At the r2SCAN on r2SCAN+rVV10 geometries level, the reaction Si-O + H2O → Si-OH + H-O of one molecule with one Si-O bond in amorphous SiO2 of ordinary density, built by bond switching (at one 1.6 Å bond picked as typical, with the attacked Si bonded to 4 O, and the leaving O to 2 Si at an angle of 156° to the bond) (remark: barely checked against measurements; the glass is a bond-switching model; probably about 0.2 eV too low, to judge by coupled cluster on molecules) shows an E_TS (vs. free gas + empty glass) of 1.74 eV and an activation energy relative to the molecule's lowest-energy state next to the bond of 2.10 eV.